## AlGaS₃ [Pmm2], fixed AlGaSe₃ cell
r2SCAN results
effective mass of electrons: 0.37 m_0

## Au₇Ni [I4/mmm]
PBEsol results
volume: 16.2 Å3/atom